Cr4Ru (I4/m); MACE-MPA-0 (machine-learned potential); volume: 12.2 Å3/atom
Y5RhAu4 (P4/mmm); r²SCAN; volume: 22.4 Å3/atom